Calculated properties

compound; symmetry; case; method; remark; result
amorphous InGaZnO4 of low density (5.53 g/cm³); -; O atom (neighbours Ga at 1.83 Å (which has 4 O), In at 2.13 Å (5 O), In at 2.13 Å (5 O)), defect-free, quenched sample 4; HSE06 ΔSCF on r2SCAN geometries; "not checked against measurements; a learned potential made the glass"; oxygen 1s core-level binding energy minus its mean value in the film without defects -0.35 eV
alpha-aluminum(III) oxide; R3̄c, no. 167; Ca_Al center, charge -1, atom: O with 3 Al at 1.79 to 1.91 Å and 1 Ca at 2.08 Å, 2.1 Å from the defect; r2SCAN ΔSCF; such values missed their lab check; "O 1s core-level binding energy shift from the defect-free crystal -1.09 eV; O 1s BE shift due to initial-state effects, relative to the perfect lattice -1.19 eV; final-state contribution to the O 1s core-level shift relative to the perfect crystal 0.10 eV"